DFT results

| crystal | space group | theory | remark | heat of formation [eV per atom] |
|---|---|---|---|---|
| rhombohedral AgIn | R-3m | PBE+D3 | doubtful: it includes the strain energy of another functional's geometry | 0.0 |